DFT results

gas-phase TS for protolytic formation of Ta(NH2)3Cl2 from Ta(CH3)(NH2)2Cl2 and NH3 with release of CH4, along the singlet reaction coordinate by ωB97X-D3(BJ) → Ta-C distance (breaking bond) 2.49 Å, Ta-C Mayer bond order (breaking bond) 0.48, H-N distance (breaking bond) 1.31 Å, H-N Mayer bond order (breaking bond) 0.41, Ta-N distance (forming bond) 2.16 Å, Ta-N Mayer bond order (forming bond) 0.71
gas-phase reaction between Ta(CH3)3Cl2 and SiCl2 yielding the insertion product Ta(SiCl2CH3)(CH3)2Cl2 by ωB97X-D3(BJ) → Ta-C distance (reacting bond in the first reactant) 2.14 Å, Ta-C Mayer bond order (reacting bond in the first reactant) 1.10, Hirshfeld charge on the Ta in the first reactant 0.68 e
protonolysis reaction TaH2(CH3)Cl2(g) + H2(g) → TaH3Cl2(g) + CH4(g) by ωB97X-D3(BJ) → Ta-C distance (reacting bond in the first reactant) 2.12 Å, Ta-C Mayer bond order (reacting bond in the first reactant) 1.11, Hirshfeld charge on the Ta in the first reactant 0.59 e, H-H distance (reacting bond in the second reactant) 0.76 Å, H-H Mayer bond order (reacting bond in the second reactant) 1.00
transition state of the gas-phase ligand exchange TaCp(CO)4 + AlH3 → TaH(CO)4 + AlH2Cp, singlet pathway, elementary step 1 of 2 by ωB97X-D3(BJ) → Ta-C distance (bond that the reaction breaks) 2.49 Å, Ta-C Mayer bond order (bond that the reaction breaks) 1.26, Al-H distance (bond that the reaction breaks) 1.63 Å, Al-H Mayer bond order (bond that the reaction breaks) 0.69, Ta-H distance (bond that the reaction forms) 2.19 Å, Ta-H Mayer bond order (bond that the reaction forms) 0.18